According to PET-OMat-S (machine-learned potential), a V_Sb (q = 0) center (next to 1 Ga and 3 In) in ordered In0.75Ga0.25P0.5Sb0.5 (space group Pm) (32-atom supercell, referenced to the pure elements) has a defect formation energy of 0.72 eV. According to BEEF-vdW, a V_Pt (q = 0) center in Fe3PtPdNi7 (space group Pmm2) (48-atom supercell, referenced to the pure elements) (remark: doubtful: it includes the strain energy of another functional's geometry) has a defect formation energy of 1.73 eV. At the BEEF-vdW level, a Ti_Ru (q = 0) center (site 2 of 2) in Ti3Ru2 (space group P4/mmm) (40-atom cell, Ru-rich growth conditions) (remark: doubtful: it includes the strain energy of another functional's geometry) shows a defect formation energy of 3.04 eV. At the AM05 level, a V_Al (q = 0) center in Zr6FeAl2 (space group P-62m) (27-atom supercell, referenced to the pure elements) (remark: doubtful: it includes the strain energy of another functional's geometry) shows a defect formation energy of 2.82 eV. According to HSE06, a neutral As interstitial in In2Ga2AsSb3 (space group Pm) (32-atom cell, from the pure elements) (remark: doubtful: it includes the strain energy of another functional's geometry) has a defect formation energy of 1.48 eV. At the PBEsol level, a V_Y (q = 0) center in Y2Ni4CuP3 (space group P-4m2) (40-atom supercell, referenced to the pure elements) shows a defect formation energy of 4.62 eV. At the r2SCAN level, a Ge_Nb (q = 0) center (next to 9 Ge and 1 Si) in ordered TiNbGe3.5Si0.5 (space group C2) (24-atom supercell, referenced to the pure elements) shows a defect formation energy of 4.06 eV. According to MACE-MPA-0 (machine-learned potential), a neutral Ta-on-Nb antisite (site 2 of 7) in TaNb15 (space group Cmmm) (32-atom cell, Nb-rich) (remark: doubtful: it relaxed to a cell whose proportions differ from the given one's by over 8%) has a defect formation energy of 0.05 eV.